DFT results

When monoclinic Ge4 Ir1 Pd3 (space group Pm) is calculated with r2SCAN meta-GGA, the volume is 16 Å³ per atom.

When tetragonal Al3 Ta1 Zr4 (space group I4/mcm) is calculated with r2SCAN meta-GGA, the volume is 20 Å³ per atom.